{"formula": "amorphous In-Ga-Zn-O (In:Ga:Zn = 5:1:3)", "case": "In atom (bonded to 5 O; 4.00 Å from the defect) at interstitial H (charge -1; as H on metal; nearest metals In at 2.0 Å, In at 2.0 Å, Zn at 2.4 Å, Zn at 2.8 Å and In at 3.6 Å)", "xc": "HSE06 on r²SCAN geometries", "remark": "such values missed their lab check, which had only other elements; a learned potential made the glass; usually not the lowest form at this charge; the sign means little, as η is near 1", "¹¹⁵In quadrupolar coupling constant C_Q [MHz]": -186}
{"formula": "a-InGaZnO4 obtained at a quenching rate of 3 K ps⁻¹", "case": "In atom (bonded to 5 O and 1 H; to 5 O without the defect; 1.99 Å from the defect) at an O vacancy holding one H (charge +1; as H on metal; the missing O was bonded to 2 In and 1 Ga; nearest metals Ga at 1.8 Å, In at 2.0 Å, In at 2.4 Å, Zn at 3.2 Å and Zn at 3.3 Å)", "xc": "LAK on r²SCAN geometries", "remark": "such values missed their lab check, which had only other elements; a learned potential made the glass", "¹¹⁵In quadrupolar coupling constant C_Q [MHz]": 262}
{"formula": "amorphous In-Ga-Zn-O (In:Ga:Zn = 3:1:2)", "case": "In atom (bonded to 6 O at 2.08 to 2.32 Å), defect-free, quenched sample 4", "xc": "HSE06 on r²SCAN geometries", "remark": "such values missed their lab check, which had only other elements; a learned potential made the glass", "¹¹⁵In quadrupolar coupling constant C_Q [MHz]": -158}
{"formula": "a-In-Ga-O (cation ratio In:Ga = 2:1)", "case": "In atom (bonded to 6 O at 2.06 to 2.37 Å), defect-free, quenched sample 1", "xc": "LAK on r²SCAN geometries", "remark": "such values missed their lab check, which had only other elements; a learned potential made the glass", "¹¹⁵In quadrupolar coupling constant C_Q [MHz]": -240}
{"formula": "a-In-Ga-O (cation ratio In:Ga = 3:1)", "case": "In atom (bonded to 5 O; to 6 O without the defect; 3.83 Å from the defect) at interstitial H (charge -1; as H on metal; nearest metals In at 1.9 Å, In at 2.0 Å, Ga at 2.8 Å, Ga at 3.2 Å and In at 3.4 Å)", "xc": "DFT (r2SCAN)", "remark": "such values missed their lab check, which had only other elements; a learned potential made the glass; usually not the lowest form at this charge", "¹¹⁵In quadrupolar coupling constant C_Q [MHz]": 130, "electric-field-gradient (EFG) asymmetry η": 0.81}
{"formula": "amorphous In-Ga-Zn-O (In:Ga:Zn = 4:2:3)", "case": "In atom (bonded to 5 O; 2.87 Å from the defect) at an O vacancy holding two H (charge 0; as two H on metals; the missing O was bonded to 2 In and 2 Ga; nearest metals Ga at 1.7 Å, Ga at 2.2 Å, In at 2.4 Å, In at 2.4 Å and Zn at 3.6 Å)", "xc": "HSE06 on r²SCAN geometries", "remark": "such values missed their lab check, which had only other elements; a learned potential made the glass", "¹¹⁵In quadrupolar coupling constant C_Q [MHz]": -130}
{"formula": "amorphous In-Ga-Zn-O (In:Ga:Zn = 10:1:1)", "case": "In atom (bonded to 6 O at 2.09 to 2.26 Å), defect-free, quenched sample 2", "xc": "HSE06 on r²SCAN geometries", "remark": "such values missed their lab check, which had only other elements; a learned potential made the glass", "¹¹⁵In quadrupolar coupling constant C_Q [MHz]": 204}
{"formula": "amorphous In-Ga-Zn-O (In:Ga:Zn = 4:1:1)", "case": "In atom (bonded to 5 O; 2.87 Å from the defect) at an O vacancy (charge 0; the missing O was bonded to 3 In; nearest metals In at 1.5 Å, In at 1.9 Å, In at 2.9 Å, In at 3.5 Å and In at 3.7 Å)", "xc": "HSE06 on r²SCAN geometries", "remark": "such values missed their lab check, which had only other elements; a learned potential made the glass; the structure isn't a minimum in HSE06", "¹¹⁵In quadrupolar coupling constant C_Q [MHz]": 265}
{"formula": "amorphous In-Ga-Zn-O (In:Ga:Zn = 1:2:1)", "case": "In atom (bonded to 5 O at 2.08 to 2.28 Å), defect-free, quenched sample 1", "xc": "HSE06 on r²SCAN geometries", "remark": "such values missed their lab check, which had only other elements; a learned potential made the glass", "¹¹⁵In quadrupolar coupling constant C_Q [MHz]": 237}
{"formula": "amorphous In2O3", "case": "In atom (bonded to 5 O; to 6 O without the defect; 2.40 Å from the defect) at an O vacancy holding two H (charge +2; as one H on metal and a hydroxyl; the missing O was bonded to 4 In; nearest metals In at 2.0 Å, In at 2.3 Å, In at 2.4 Å, In at 3.0 Å and In at 3.7 Å)", "xc": "HSE06 on r²SCAN geometries", "remark": "such values missed their lab check, which had only other elements; a learned potential made the glass", "¹¹⁵In quadrupolar coupling constant C_Q [MHz]": 198}
{"formula": "amorphous In-Zn oxide (In:Zn = 1:2)", "case": "In atom (bonded to 5 O; to 6 O without the defect; 2.35 Å from the defect) at an O vacancy (charge +2; the missing O was bonded to 3 In and 1 Zn; nearest metals In at 2.3 Å, Zn at 2.5 Å, In at 2.7 Å, In at 3.2 Å and In at 3.3 Å)", "xc": "HSE06 on r²SCAN geometries", "remark": "such values missed their lab check, which had only other elements; a learned potential made the glass", "¹¹⁵In quadrupolar coupling constant C_Q [MHz]": -267}
{"formula": "a-In-Zn-O (cation ratio In:Zn = 1:1)", "case": "In atom (bonded to 6 O; 2.80 Å from the defect) at interstitial H (charge -1; as H on metal; nearest metals Zn at 1.6 Å, Zn at 1.8 Å, In at 2.6 Å, In at 2.8 Å and Zn at 3.2 Å)", "xc": "DFT (r2SCAN)", "remark": "such values missed their lab check, which had only other elements; a learned potential made the glass; usually not the lowest form at this charge; includes a lasting rearrangement of the glass; the sign means little, as η is near 1", "¹¹⁵In quadrupolar coupling constant C_Q [MHz]": 89, "electric-field-gradient (EFG) asymmetry η": 0.92}
{"formula": "amorphous In-Ga-Zn-O (In:Ga:Zn = 5:1:6)", "case": "In atom (bonded to 5 O and 1 H; to 6 O without the defect; 1.89 Å from the defect) at an O vacancy holding two H (charge 0; as two H on metals; the missing O was bonded to 2 In and 1 Ga; nearest metals Ga at 1.8 Å, In at 2.1 Å, Zn at 3.0 Å, In at 3.2 Å and Zn at 3.4 Å)", "xc": "LAK on r²SCAN geometries", "remark": "such values missed their lab check, which had only other elements; a learned potential made the glass; includes a lasting rearrangement of the glass", "¹¹⁵In quadrupolar coupling constant C_Q [MHz]": 141}
{"formula": "amorphous In-Ga-Zn-O (In:Ga:Zn = 2:1:2)", "case": "In atom (bonded to 6 O at 2.08 to 2.49 Å), defect-free, quenched sample 2", "xc": "LAK on r²SCAN geometries", "remark": "such values missed their lab check, which had only other elements; a learned potential made the glass", "¹¹⁵In quadrupolar coupling constant C_Q [MHz]": 265}
{"formula": "amorphous In-Ga-Zn-O (In:Ga:Zn = 1:3:2)", "case": "In atom (bonded to 5 O at 2.05 to 2.32 Å), defect-free, quenched sample 7", "xc": "DFT (r2SCAN)", "remark": "such values missed their lab check, which had only other elements; a learned potential made the glass", "¹¹⁵In quadrupolar coupling constant C_Q [MHz]": -349, "electric-field-gradient (EFG) asymmetry η": 0.34}
{"formula": "amorphous In-Ga-Zn oxide (In:Ga:Zn = 1:1:4)", "case": "In atom (bonded to 5 O at 2.12 to 2.46 Å), defect-free, quenched sample 1", "xc": "r²SCAN with semicore states", "remark": "such values missed their lab check, which had only other elements; a learned potential made the glass", "¹¹⁵In quadrupolar coupling constant C_Q [MHz]": -221}